| formula | space group | case | functional | remark | specific surface energy [J m-2] |
|---|---|---|---|---|---|
| Ba2ScWO5N | I4mm | (001) surface | r²SCAN | may be polar | 1.18 |